Computed values

| Formula | System | Theory | Remark | Electric field across the film thickness (negative when opposing the polarisation) [MV/cm] |
|---|---|---|---|---|
| short-circuited Mo(110)/Hf0.5Zr0.5O2(001)/Mo(110) capacitor with a polar Pca2_1 film | 10 cation planes thick, ordered alloy, bcc Mo strained to fit the film, abrupt single-domain model, polarization counted from cubic fluorite | r2SCAN+rVV10 | not checked against measurements | -0.5 |
| short-circuited W(110)/ZrO2(001)/W(110) capacitor with a polar Pca2_1 film | 8 cation planes thick, bcc W strained to fit the film, abrupt single-domain model, polarization counted from cubic fluorite, with 1/2 F added for each outermost cation at its top interface, polarized toward the top interface | TASK on r2SCAN+rVV10 geometries | not checked against measurements | 1.0 |
| slab of Pca2_1 Hf0.5Zr0.5O2(111) in contact on both sides with the (111) surface of short-circuited rhodium electrodes | 6 cation planes thick, ordered alloy, fcc Rh strained to fit the film, abrupt single-domain model, polarization counted from cubic fluorite, with 1 O added for each outermost cation at its top interface, polarized toward the top interface | RPBE on r2SCAN+rVV10 geometries | not checked against measurements | 4.8 |
| a shorted capacitor of wurtzite Al0.67Sc0.33N (0001) between Ti-ended TiN(111) electrodes | 8 cation planes thick, ordered alloy with zigzag chains of the rarer cation, rock-salt TiN strained to fit the film, abrupt single-domain model, with Mo in place of the metal of the electrode's first plane at its top interface, polarized away from the top interface | PBEsol on r2SCAN+rVV10 geometries | not checked against measurements; the electrode is strained by up to 5.6%; an electrode reconstructed | 4.3 |